First-principles data

## elemental silicon (Si), Al-vacancy complex (Al_Si–V_Si), lowest-energy structure taken separately for each charge
DFT-r2SCAN results
remark: the spin is unsure
minimum principal component of the elastic dipole tensor, charge state -1, Fermi level at the valence band maximum (positive for expansion): -23.9 eV
middle eigenvalue of the elastic dipole tensor, charge state -1, EF at the valence band maximum (positive for lattice expansion): -6.8 eV
elastic dipole tensor, max. principal value (q = -1, EF at VBM, > 0 for expansion): -6.8 eV

## aluminium nitride (AlN), Ca–S complex (Ca_Al–S_N), lowest-energy structure taken separately for each charge
DFT-r2SCAN results
remark: the pair may not be bound; not checked against measurements
minimum principal component of the elastic dipole tensor, charge state +2, Fermi level at the valence band maximum (positive for expansion): 27.5 eV
middle eigenvalue of the elastic dipole tensor, charge state +2, EF at the valence band maximum (positive for lattice expansion): 27.5 eV
elastic dipole tensor, max. principal value (q = +2, EF at VBM, > 0 for expansion): 39.4 eV

## monoclinic HfO2 (P21/c), Sc on Hf's site next to interstitial H, in its lowest form at each charge
DFT-HSE06 results
remark: the supercell may bias an open shell's anisotropy; not checked against measurements
minimum principal component of the elastic dipole tensor, charge state +1, Fermi level at the valence band maximum (positive for expansion): -2.1 eV
middle eigenvalue of the elastic dipole tensor, charge state +1, EF at the valence band maximum (positive for lattice expansion): 1.1 eV
elastic dipole tensor, max. principal value (q = +1, EF at VBM, > 0 for expansion): 7.2 eV

## α-quartz silicon dioxide (P3221), F–Mg complex (F_O–Mg_Si), lowest-energy structure taken separately for each charge
DFT-HSE06 results
remark: the supercell may bias an open shell's anisotropy; not checked against measurements
lowest eigenvalue of the elastic dipole tensor in charge state 0 (positive for lattice expansion): -0.3 eV
middle principal value of the elastic dipole tensor Pij at q = 0 (positive = expands the crystal): 2.5 eV
highest principal component of the elastic dipole tensor, P_max (charge state 0, positive for expansion of the host): 8.8 eV

## gallium(III) arsenide (GaAs), Mg–S complex (Mg_Ga–S_As), lowest-energy structure taken separately for each charge
DD-r2SCAN results
lowest eigenvalue of the elastic dipole tensor in charge state 0 (positive for lattice expansion): 1.0 eV
middle principal value of the elastic dipole tensor Pij at q = 0 (positive = expands the crystal): 1.3 eV
highest principal component of the elastic dipole tensor, P_max (charge state 0, positive for expansion of the host): 1.3 eV

## alpha-aluminium oxide (R-3c), C–Si complex (C_O–Si_Al), lowest-energy structure taken separately for each charge
DFT-r2SCAN results
remark: the supercell may bias an open shell's anisotropy; not checked against measurements
lowest eigenvalue of the elastic dipole tensor in charge state 0 (positive for lattice expansion): 0.1 eV
middle principal value of the elastic dipole tensor Pij at q = 0 (positive = expands the crystal): 5.4 eV
highest principal component of the elastic dipole tensor, P_max (charge state 0, positive for expansion of the host): 8.1 eV

## hafnium zirconate (HfZrO4) (Pc), F–Sc complex (F_O–Sc_Hf), ordered alloy, lowest-energy configuration for each charge state
DFT-HSE06 results
remark: the supercell may bias an open shell's anisotropy; not checked against measurements
minimum principal component of the elastic dipole tensor, charge state -1, Fermi level at the valence band maximum (positive for expansion): -0.5 eV
middle eigenvalue of the elastic dipole tensor, charge state -1, EF at the valence band maximum (positive for lattice expansion): 6.3 eV
elastic dipole tensor, max. principal value (q = -1, EF at VBM, > 0 for expansion): 7.0 eV

## 4H-SiC (P63mc), Ti on Si's site next to interstitial O, in its lowest form at each charge
DFT-HSE06 results
remark: not checked against measurements
minimum principal component of the elastic dipole tensor, charge state -2, Fermi level at the valence band maximum (positive for expansion): 18.5 eV
middle eigenvalue of the elastic dipole tensor, charge state -2, EF at the valence band maximum (positive for lattice expansion): 19.7 eV
elastic dipole tensor, max. principal value (q = -2, EF at VBM, > 0 for expansion): 26.2 eV

## bixbyite indium sesquioxide, Mg–Zr complex (Mg_In–Zr_In), lowest-energy structure taken separately for each charge
DFT-HSE06 results
remark: the supercell may bias an open shell's anisotropy; not checked against measurements
minimum principal component of the elastic dipole tensor, charge state +1, Fermi level at the valence band maximum (positive for expansion): -6.1 eV
middle eigenvalue of the elastic dipole tensor, charge state +1, EF at the valence band maximum (positive for lattice expansion): -4.7 eV
elastic dipole tensor, max. principal value (q = +1, EF at VBM, > 0 for expansion): -1.9 eV

## zinc(II) oxide (ZnO), Ag–vacancy complex (Ag_Zn–V_O), lowest-energy structure taken separately for each charge
HSEsol results
remark: not checked against measurements
minimum principal component of the elastic dipole tensor, charge state +1, Fermi level at the valence band maximum (positive for expansion): 9.9 eV
middle eigenvalue of the elastic dipole tensor, charge state +1, EF at the valence band maximum (positive for lattice expansion): 12.0 eV
elastic dipole tensor, max. principal value (q = +1, EF at VBM, > 0 for expansion): 12.7 eV

## diamond (carbon), Sn–H complex (Sn_C–H_i), lowest-energy structure taken separately for each charge
DD-r2SCAN results
remark: the pair may not be bound
lowest eigenvalue of the elastic dipole tensor in charge state 0 (positive for lattice expansion): 48.4 eV
middle principal value of the elastic dipole tensor Pij at q = 0 (positive = expands the crystal): 56.9 eV
highest principal component of the elastic dipole tensor, P_max (charge state 0, positive for expansion of the host): 83.4 eV

## hexagonal lanthanum(III) oxide, Sr–H complex (Sr_La–H_i), lowest-energy structure taken separately for each charge
DFT-r2SCAN results
remark: the pair may not be bound; not checked against measurements
minimum principal component of the elastic dipole tensor, charge state -2, Fermi level at the valence band maximum (positive for expansion): 1.0 eV
middle eigenvalue of the elastic dipole tensor, charge state -2, EF at the valence band maximum (positive for lattice expansion): 9.7 eV
elastic dipole tensor, max. principal value (q = -2, EF at VBM, > 0 for expansion): 10.1 eV

## tetragonal hafnium orthosilicate (HfSiO4) (I41/amd), Y–vacancy complex (Y_Hf–V_O), lowest-energy structure taken separately for each charge
DFT-HSE06 results
remark: the pair may not be bound; the supercell may bias an open shell's anisotropy; not checked against measurements
minimum principal component of the elastic dipole tensor, charge state -2, Fermi level at the valence band maximum (positive for expansion): 4.8 eV
middle eigenvalue of the elastic dipole tensor, charge state -2, EF at the valence band maximum (positive for lattice expansion): 12.1 eV
elastic dipole tensor, max. principal value (q = -2, EF at VBM, > 0 for expansion): 15.7 eV

## tetragonal rutile stannic oxide, Ga–Sb complex (Ga_Sn–Sb_Sn), lowest-energy structure taken separately for each charge
DFT-r2SCAN results
remark: not checked against measurements
lowest eigenvalue of the elastic dipole tensor in charge state 0 (positive for lattice expansion): -12.7 eV
middle principal value of the elastic dipole tensor Pij at q = 0 (positive = expands the crystal): -10.6 eV
highest principal component of the elastic dipole tensor, P_max (charge state 0, positive for expansion of the host): -7.0 eV

## β-Si3N4 (P63/m), Al on Si's site next to C on N's site, in its lowest form at each charge
DFT-HSE06 results
remark: the pair may not be bound; the supercell may bias an open shell's anisotropy; not checked against measurements
minimum principal component of the elastic dipole tensor, charge state -1, Fermi level at the valence band maximum (positive for expansion): 10.9 eV
middle eigenvalue of the elastic dipole tensor, charge state -1, EF at the valence band maximum (positive for lattice expansion): 12.7 eV
elastic dipole tensor, max. principal value (q = -1, EF at VBM, > 0 for expansion): 17.4 eV

## indium(III) phosphide (InP), Mg–P complex (Mg_In–P_In), lowest-energy structure taken separately for each charge
DD-r2SCAN results
minimum principal component of the elastic dipole tensor, charge state +1, Fermi level at the valence band maximum (positive for expansion): -8.4 eV
middle eigenvalue of the elastic dipole tensor, charge state +1, EF at the valence band maximum (positive for lattice expansion): -8.0 eV
elastic dipole tensor, max. principal value (q = +1, EF at VBM, > 0 for expansion): -7.2 eV

## gallium(III) nitride (GaN), As–Be complex (As_N–Be_Ga), lowest-energy structure taken separately for each charge
DD-r2SCAN results
remark: not checked against measurements
minimum principal component of the elastic dipole tensor, charge state +1, Fermi level at the valence band maximum (positive for expansion): -0.4 eV
middle eigenvalue of the elastic dipole tensor, charge state +1, EF at the valence band maximum (positive for lattice expansion): 14.8 eV
elastic dipole tensor, max. principal value (q = +1, EF at VBM, > 0 for expansion): 20.1 eV

## rhombohedral perovskite lanthanum aluminum oxide, interstitial Ag, at the global minimum of its migration energy profile
DFT-PBEsol results
remark: rough, as the host's stress is far from linear; the supercell may bias an open shell's anisotropy; depends on the cell's size; not checked against measurements
minimum principal component of the elastic dipole tensor, charge state +2, Fermi level at the valence band maximum (positive for expansion): 21.4 eV
middle eigenvalue of the elastic dipole tensor, charge state +2, EF at the valence band maximum (positive for lattice expansion): 26.0 eV
elastic dipole tensor, max. principal value (q = +2, EF at VBM, > 0 for expansion): 39.2 eV

## monoclinic gallia, Be–Ca complex (Be_Ga–Ca_Ga), lowest-energy structure taken separately for each charge
DFT-r2SCAN results
remark: the supercell may bias an open shell's anisotropy; not checked against measurements
minimum principal component of the elastic dipole tensor, charge state -1, Fermi level at the valence band maximum (positive for expansion): 1.7 eV
middle eigenvalue of the elastic dipole tensor, charge state -1, EF at the valence band maximum (positive for lattice expansion): 5.5 eV
elastic dipole tensor, max. principal value (q = -1, EF at VBM, > 0 for expansion): 7.3 eV

## gallium(III) phosphide (GaP), S–H complex (S_P–H_i), lowest-energy structure taken separately for each charge
DFT-HSE06 results
remark: the pair may not be bound; not checked against measurements
minimum principal component of the elastic dipole tensor, charge state +2, Fermi level at the valence band maximum (positive for expansion): 6.2 eV
middle eigenvalue of the elastic dipole tensor, charge state +2, EF at the valence band maximum (positive for lattice expansion): 6.9 eV
elastic dipole tensor, max. principal value (q = +2, EF at VBM, > 0 for expansion): 11.5 eV